Simulation summary

Calculations on the calcium plutonium oxide CaPuO₄ (R3̄m) with r²SCAN (remark: doubtful: it includes the strain energy of another functional's geometry) yield a formation energy from the elements of -3.1 eV/atom.
Calculations on the barium iridium phosphide BaIrP (Cmce) with PET-OMat-S (machine-learned potential) yield a formation energy from the elements of -0.9 eV/atom.
Calculations on Y4ScAs5 (I4/m) with DFT-LDA (remark: doubtful: it includes the strain energy of another functional's geometry) yield a formation energy from the elements of -1.6 eV/atom.
Calculations on CdInGaGeN₄ (I4̄) with BLYP+D3 yield a formation energy from the elements of -0.3 eV/atom.
With vdW-DF3-opt1, we obtain for RbPdF6 (R-3m) (remark: doubtful: it includes the strain energy of another functional's geometry) a formation energy from the elements of -1.7 eV/atom.
With r²SCAN+SOC, we obtain for HfNb2Sb (Cmcm) a formation energy from the elements of -0.3 eV/atom.
Calculations on the rubidium sodium rhenium oxide RbNa₂ReO₄ (I4̄) with DFT-LDA yield a formation energy from the elements of -1.8 eV/atom.
Calculations on the zirconium vanadium nitride Zr₃VN₄ (Pm3̄m) with HSE (remark: not the ground state; doubtful: it includes the strain energy of another functional's geometry) yield a formation energy from the elements of -1.8 eV/atom.
With SevenNet-l3i5 (machine-learned potential), we obtain for ordered Ge₀.₅Si₀.₅O₂ (P4̄2₁m) a formation energy from the elements of -2.1 eV/atom.
With LAK, we obtain for Cd3S2Se (C2/c) (remark: doubtful: it includes the strain energy of another functional's geometry) a formation energy from the elements of -0.7 eV/atom.
With HSE06+D3(BJ), we obtain for LaTe2S (Cmcm) (remark: doubtful: it includes the strain energy of another functional's geometry) a formation energy from the elements of -1.6 eV/atom.
With optB86b-vdW, we obtain for FrLuSe2 (R-3m) (remark: doubtful: it includes the strain energy of another functional's geometry) a formation energy from the elements of -1.7 eV/atom.